According to PBEsol, MnFeTe2 [P-3m1] (ε_biax = -0.5% in the (0001) plane) has a strain component in the direction normal to (0001) of 0.397 %.